Computed values

Calculations on In<sub>3</sub>Ga<sub>3</sub>P<sub>5</sub>As (P3m1, no. 156) with PET-OMat-S (machine-learned potential) yield an elastic stiffness c44 of 31.22 GPa, a ν<sub>H</sub> of 0.261, an empirically estimated Vickers hardness of 5.342 GPa, a longitudinal acoustic velocity (polycrystalline average) of 4.935 km s⁻¹, a transverse acoustic velocity v<sub>T</sub> in polycrystalline form of 2.805 km s⁻¹ and a Debye temperature from elastic constants of 321.4 K.